First-principles data

ScPtGe in Pnma, #62 | DFT-r2SCAN | energy required to release solid Sc 2.51 eV/atom